Computed values

wurtzite-type Al$_{0.75}$Sc$_{0.25}$N containing Zr at 6.25% of cation sites and charge-balancing cation vacancies at 2.08% of cation sites, (0001) film at -2% biaxial strain, one quasi-random Al32Sc12Zr3N48 cell, lowest unconstrained path found for polarization reversal in 48 formula units by DFT (LDA) (remark: not checked against measurements) -> polarization switching barrier 69.9 meV per formula unit